DFT results

| Formula | Symmetry | Functional | Remark | Alloy formation enthalpy from the P4/nmm parent compounds CsNaSe and CsLiSe [meV atom⁻¹] |
|---|---|---|---|---|
| LiNa₃Cs₄Se₄ | I4̄2m | HSE06 | doubtful: it includes the strain energy of another functional's geometry | 9.953 |